| compound | case | method | remark | result |
|---|---|---|---|---|
| amorphous Al<sub>2</sub>O<sub>3</sub> surface bearing 7.2 OH groups per nm² | reaction SiMe2(nOct)(NMe2) → SiMe2(nOct)* + NMe2* (SiMe2(nOct)(NMe2) = (dimethylamino)dimethyl(octyl)silane), 2.22 nm² periodic slab model | optB88-vdW//r²SCAN+rVV10 | r2SCAN+rVV10 missed its lab check on barriers; a lower path may exist; one patch of a glass that a learned potential made; the slab has a lower form | E<sub>TS</sub> − E(separated reactants) 0.03 eV |
| amorphous HfO2 with 6.7 OH per nm² | reaction [C2H5O]* + Hf(NMe2)4 → NMe2* + [C2H5O]Hf(NMe2)3 (Hf(NMe2)4 = tetrakis(dimethylamido)hafnium) at a full inhibitor layer of ethanol (bound by EtOH + OH* → C2H5O* + H2O; 5.9 per nm²), less one molecule per cell,, 1.19 nm² cell | r²SCAN+rVV10 | not checked against measurements; a higher saddle may lie on the way; an unconfirmed saddle; one patch of a glass that a learned potential made | E<sub>TS</sub> − E(separated reactants) 1.11 eV; energy barrier with respect to the adsorbed state 1.95 eV |
| bare Ru(0001) | reaction [CHO2]* + HfCp(NMe2)3 → NMe2* + [CHO2]Hf(C5H5)(NMe2)2* (HfCp(NMe2)3 = (cyclopentadienyl)tris(dimethylamido)hafnium) at a full inhibitor layer of HCOOH (bound by HCOOH → CHO2* + ½ H2; 7.6 per nm²), less one molecule per cell,, 1.57 nm² cell | rev-vdW-DF2//r²SCAN+rVV10 | not checked against measurements | E<sub>TS</sub> − E(separated reactants) 1.63 eV; energy barrier with respect to the adsorbed state 2.51 eV; ΔE<sub>r</sub> for forming the adsorbed products from the non-interacting reactants -0.44 eV |
| methylated amorphous SiO<sub>2</sub> with 2.8 × 10¹⁴ Si-CH<sub>3</sub>/cm² and 1.4 × 10¹⁴ OH/cm² (SiOCH model) | reaction [C2H3O2]* + Ru(chd)(CO)3 → [C2H3O2]Ru(chd)(CO)2* + CO (Ru(chd)(CO)3 = tricarbonyl(1,3-cyclohexadiene)ruthenium) at a full inhibitor layer of acetic acid (bound by AcOH + OH* → C2H3O2* + H2O; 0.7 per nm²), 1.45 nm² periodic slab model | ωB97M-V//r²SCAN+rVV10 | not checked against measurements; an unconfirmed saddle; one patch of a glass that a learned potential made; the slab may have a lower form | E<sub>TS</sub> − E(separated reactants) 1.14 eV; energy barrier with respect to the adsorbed state 1.77 eV |
| clean TiN (100) facet | reaction [C5H7O2]* + Mo(MeCp)(CO)2(NO) → [C5H7O2]Mo(MeCp)(CO)(NO)* + CO (Mo(MeCp)(CO)2(NO) = dicarbonyl(methylcyclopentadienyl)(nitrosyl)molybdenum) at a full inhibitor layer of acetylacetone (enol) (bound by Hacac → C5H7O2* + ½ H2; 3.4 per nm²), 1.78 nm² periodic slab model | optB88-vdW//r²SCAN+rVV10 | not checked against measurements; from a constrained structure, not a true saddle | E<sub>TS</sub> − E(separated reactants) 3.34 eV |
| bare W(110) slab | reaction C7H5O* + H2O → benzaldehyde + OH* at a full inhibitor layer of benzaldehyde (bound by benzaldehyde → C7H5O* + ½ H2; 2.0 per nm²), 1.48 nm² periodic slab model | rev-vdW-DF2//r²SCAN+rVV10 | r2SCAN+rVV10 missed its lab check on layers' densities and losses | E<sub>TS</sub> − E(separated reactants) 0.04 eV; ΔE<sub>r</sub> for forming the adsorbed products from the non-interacting reactants -1.25 eV; overall reaction energy, separated reactants to separated products 3.07 eV; reaction energy from the separated reactants to the separated products, with the surface annealed 2.75 eV; desorption energy of the gaseous by-product 4.32 eV |
| amorphous Si<sub>3</sub>N<sub>4</sub> with surface densities of 4.3 NH<sub>2</sub> and 4.3 NH per nm² | reaction [C2H3O2]* + Mo(MeCp)(CO)2(NO) → [C2H3O2]Mo(MeCp)(CO)(NO)* + CO (Mo(MeCp)(CO)2(NO) = dicarbonyl(methylcyclopentadienyl)(nitrosyl)molybdenum) at a full inhibitor layer of acetic acid (bound by AcOH + NH2* → C2H3O2* + NH3; 4.3 per nm²), less one molecule per cell,, 1.16 nm² periodic slab model | optB88-vdW//r²SCAN+rVV10 | not checked against measurements; its edge-sharing tetrahedra may be unusually reactive; one patch of a glass that a learned potential made; the slab has a lower form | E<sub>TS</sub> − E(separated reactants) 0.58 eV; energy barrier with respect to the adsorbed state 1.58 eV; ΔE<sub>r</sub> for forming the adsorbed products from the non-interacting reactants 0.24 eV; overall reaction energy, separated reactants to separated products 0.61 eV |
| bare Cu(111) slab | reaction [CH3O3S]* + Ru(tmm)(CO)3 → [CH3O3S]Ru(tmm)(CO)2* + CO (Ru(tmm)(CO)3 = tricarbonyl(trimethylenemethane)ruthenium) at a full inhibitor layer of methanesulfonic acid (bound by MeSO3H → CH3SO3* + ½ H2; 5.4 per nm²), less one molecule per cell,, 1.48 nm² periodic slab model | rev-vdW-DF2//r²SCAN+rVV10 | not checked against measurements; the reference layer relaxed to a lower form | E<sub>TS</sub> − E(separated reactants) 1.33 eV; energy barrier with respect to the adsorbed state 1.77 eV; ΔE<sub>r</sub> for forming the adsorbed products from the non-interacting reactants 0.84 eV; overall reaction energy, separated reactants to separated products 1.08 eV |
| hydroxylated monoclinic ZrO2(-111), with 4.5 bridging OH per nm² | reaction O-H* + Ru(EtCp)2 → O-Ru(EtCp)* + EtCpH (Ru(EtCp)2 = bis(ethylcyclopentadienyl)ruthenium) at a full inhibitor layer of aniline (bound by aniline + OH* → C6H6N* + H2O; 2.3 per nm²), less one molecule per cell,, 1.33 nm² cell | r²SCAN+rVV10 | not checked against measurements; an unconfirmed saddle | E<sub>TS</sub> − E(separated reactants) 1.18 eV; energy barrier with respect to the adsorbed state 2.38 eV; ΔE<sub>TS</sub>, inhibited minus uninhibited surface, each at its best site 0.40 eV |
| bare Mo(110) slab | reaction Mo(CO)6 → Mo(CO)5* + CO* at a full inhibitor layer of 2,2,6,6-tetramethyl-3,5-heptanedione (enol) (bound by Hthd → C11H19O2* + ½ H2; 1.3 per nm²), 1.54 nm² periodic slab model | r²SCAN+rVV10 | not checked against measurements; from a constrained structure, not a true saddle; the top may be a constrained point on the way into the layer | E<sub>TS</sub> − E(separated reactants) -0.41 eV; ΔE<sub>TS</sub>, inhibited minus uninhibited surface, each at its best site 4.90 eV |
| Si-rich hydrogenated amorphous silicon nitride (a-SiN:H, 13 at.% H, Si<sub>52</sub>N<sub>56</sub>H<sub>16</sub> supercell) | reaction Si-N + HF → Si-F + H-N of one molecule with one Si-N bond, local geometry of one bond chosen for a low-lying saddle point: length 1.78 Å, target Si attached to 3 N and 1 Si, departing N attached to 3 Si at 103° and 113° relative to the bond | PBE0-D3(BJ) on r²SCAN+rVV10 geometries | barely checked against measurements; the glass is a bond-switching model; probably about 0.2 eV too low, to judge by coupled cluster on molecules; the attacked bond doesn't fully break | ΔE‡ (relative to the separated gas molecule and glass) -0.17 eV; energy barrier relative to the most stable pre-reaction complex at the bond 0.30 eV |